NaLaCo2O6 (space group P21) by DFT (r2SCAN) -> net spin moment 0.57 μB per atom
LiOsWO6 (space group R3) by hybrid DFT (HSE06) -> net spin moment 0.00 μB per atom